MS2 predicts that trigonal AlCGaO (space group P3m1) (under an applied pressure of 20 GPa) (remark: doubtful: the average over energy may be far from the value at the Fermi level itself, and can even change the other way) has a D(E) averaged from about 0.2 eV below to about 0.2 eV above E_F of 0.071 states/eV per atom.
rev-vdW-DF2 gives monoclinic Ge₇Pb₃ (space group Cm) a D(E) averaged from about 0.2 eV below to about 0.2 eV above E_F of 0.130 states/eV per atom.
rev-vdW-DF2 predicts that rhombohedral vanadium(III) chloride (VCl₃) (space group R3̄) (keeping the CrCl₃ lattice) has a D(E) averaged from about 0.2 eV below to about 0.2 eV above E_F of 0.968 states/eV per atom, a near-E_F spin polarization of 100 % and a maximum spin magnetic moment on a single atom of 1.848 μ_B.
DFT (PBE) predicts that L1₂-ordered AgPt₃ has a D(E) averaged from about 0.2 eV below to about 0.2 eV above E_F of 0.944 states/eV per atom, a direction-averaged Drude plasma frequency of 6.355 eV and a directionally averaged resistivity–mean free path product of 6.876 10⁻¹⁶ Ω m².
r²SCAN+rVV10 predicts that SbNiS3 (space group C2/m) (at 4.5 GPa) has a D(E) averaged from about 0.2 eV below to about 0.2 eV above E_F of 0.392 states/eV per atom.
TPSS gives orthorhombic Ag₂Mo₅ (space group Fmmm) a D(E) averaged from about 0.2 eV below to about 0.2 eV above E_F of 0.699 states/eV per atom.
DFT-LDA gives AuCu2Sn (space group Pmmn) a D(E) averaged from about 0.2 eV below to about 0.2 eV above E_F of 0.259 states/eV per atom.
DFT (PBE) gives cubic nickel oxide (NiO) (space group Fm3̄m) (biaxial ε_∥ = -0.8%, (110) plane) (remark: not the ground state) a D(E) averaged from about 0.2 eV below to about 0.2 eV above E_F of 0.549 states/eV per atom, a Fermi velocity averaged over the Fermi surface of 2.911 10⁵ m/s, a near-E_F spin polarization of 8.94 % and a maximum spin magnetic moment on a single atom of 1.458 μ_B. As measured, unstrained NiO (rock salt, Fm-3m) has an ordered moment of 2 μB (for Ni).
DFT (PBEsol) predicts that tetragonal Ga₂N₄ScY (space group P4/mmm) (remark: doubtful) has a D(E) averaged from about 0.2 eV below to about 0.2 eV above E_F of 0.061 states/eV per atom.
revPBE gives orthorhombic Cd₂InN (space group Cmcm) a D(E) averaged from about 0.2 eV below to about 0.2 eV above E_F of 0.264 states/eV per atom.
DFT (r2SCAN) predicts that AuCu3-type LaPd₃ (remark: doubtful) has a D(E) averaged from about 0.2 eV below to about 0.2 eV above E_F of 0.233 states/eV per atom.
DFT (PBE) gives monoclinic CGe₃Si₂Sn₂ (space group Pm) a D(E) averaged from about 0.2 eV below to about 0.2 eV above E_F of 0.044 states/eV per atom.
DFT (PBE) predicts that trigonal C₃Si₂Sn₃ (space group P3m1) has a D(E) averaged from about 0.2 eV below to about 0.2 eV above E_F of 0.284 states/eV per atom.
r²SCAN+D3(BJ) gives monoclinic SiSn₇ (space group Cm) ((001) biaxial strain, ε_∥ = +1.5%, ε_⊥ = 0) a D(E) averaged from about 0.2 eV below to about 0.2 eV above E_F of 0.047 states/eV per atom.
DFT (PBEsol) predicts that monoclinic Co₂RhRu (space group P2/m) has a D(E) averaged from about 0.2 eV below to about 0.2 eV above E_F of 1.628 states/eV per atom, a near-E_F spin polarization of -25.96 % and a maximum spin magnetic moment on a single atom of 1.703 μ_B.
LAK predicts that Zr4Al3 (space group P6/mmm) (+2.4% biaxial strain in the (0001) plane) has a D(E) averaged from about 0.2 eV below to about 0.2 eV above E_F of 0.394 states/eV per atom.
revPBE gives trigonal MoNb₃W₂ (space group P3m1) (uniaxial [112̄0] strain of +1.6%) a D(E) averaged from about 0.2 eV below to about 0.2 eV above E_F of 0.661 states/eV per atom.
DFT (r2SCAN) gives V2AlC MAX phase (space group P63/mmc) (+2% biaxial strain in the (0001) plane, other dimensions held) a D(E) averaged from about 0.2 eV below to about 0.2 eV above E_F of 0.578 states/eV per atom, an energy relative to the unstrained structure of 11.68 meV/atom and a mean biaxial stress (tension positive) of 7.868 GPa.
DFT (PBEsol) gives tetragonal gallium antimonide (GaSb) (space group P4/mmm) (under an applied pressure of 1.5 GPa) a D(E) averaged from about 0.2 eV below to about 0.2 eV above E_F of 0.459 states/eV per atom.
PW91 predicts that cubic Co₃Fe (space group Pm3̄m) has a D(E) averaged from about 0.2 eV below to about 0.2 eV above E_F of 1.020 states/eV per atom, a near-E_F spin polarization of -67.57 % and a maximum spin magnetic moment on a single atom of 2.595 μ_B.
DFT (r2SCAN) gives a 2D slab of iron selenide (FeSe) (remark: doubtful) a D(E) averaged from about 0.2 eV below to about 0.2 eV above E_F of 0.675 states/eV per atom.
revTPSS gives trigonal cadmium tin phosphide (CdSnP₂) (space group P3m1) a D(E) averaged from about 0.2 eV below to about 0.2 eV above E_F of 0.135 states/eV per atom.
TPSS predicts that half-Heusler IrMnSb (space group F-43m) (-2.4% uniaxial strain along [001]) has a D(E) averaged from about 0.2 eV below to about 0.2 eV above E_F of 0.475 states/eV per atom, a Fermi velocity averaged over the Fermi surface of 4.223 10⁵ m/s, a near-E_F spin polarization of 48.58 % and a maximum spin magnetic moment on a single atom of 3.250 μ_B.
DFT (PBE) gives orthorhombic NbW₅ (space group Cmmm) (under an applied pressure of 12 GPa) a D(E) averaged from about 0.2 eV below to about 0.2 eV above E_F of 0.407 states/eV per atom.